Calculated properties

Within HSE06 on r2SCAN geometries, an extra Rh atom in amorphous Hf2Si2O5N2 (Fermi level at mid-gap) (remark: not checked against measurements; a learned potential made the glass) is found to have a most stable charge state of 1 e.